crystal, space group, method, Zr 4d partial density of states at the Fermi level per eV per Zr atom, Ti 3d partial density of states at the Fermi level per eV per Ti atom
intermetallic Zr13Ti2, #2, r2SCAN meta-GGA, 0.73, 1.07